Computed values

formula  symmetry  case  functional  remark  γ_surf [J m⁻²]
AsRhZr (10-10)  P-62m, hexagonal  t_film = 22.9 Å  GGA-PBEsol  doubtful: the cell's symmetry or starting geometry may have kept it from a lower structure  2.17
Ca2CdO3 (10-10)  P-3m1, trigonal  t_film = 5.9 Å  MACE-MPA-0 (machine-learned potential)  -  1.32
NiCu8  I4/mmm  (001) surface, 5.3 Å film  MEAM (force field)  -  1.41
AgBaF6 (010)  C2/m, monoclinic  t_film = 11.5 Å  r2SCAN meta-GGA  -  0.22
Mn4P2U (001)  P4_2/mnm, tetragonal  t_film = 3.6 Å  DFT-LDA  doubtful  2.83
ordered In0.25Al0.75As0.5Sb0.5 (11-20)  R3m, rhombohedral  t_film = 6.4 Å  r2SCAN meta-GGA  -  0.67
As2Na2Th (10-11)  P-3m1, trigonal  t_film = 6.9 Å  GGA-PBEsol  -  1.18
Ge2Ru3V (101)  P4/mmm, tetragonal  t_film = 8.5 Å  GGA-PBEsol  -  2.33
Ag2In4LaPd (10-10)  R-3m, rhombohedral  t_film = 4.0 Å  r2SCAN meta-GGA  -  0.94
Cd5HgO6 (010)  C2/m, monoclinic  t_film = 15.0 Å  optPBE-vdW  doubtful: it includes the strain energy of another functional's geometry  1.36
strontium stannate (11-20)  R-3c, rhombohedral  t_film = 5.8 Å  r²SCAN+D3(BJ)-ATM  -  1.33
P2Pt5 (001)  C2/c, monoclinic  t_film = 3.7 Å  r2SCAN meta-GGA  -  1.45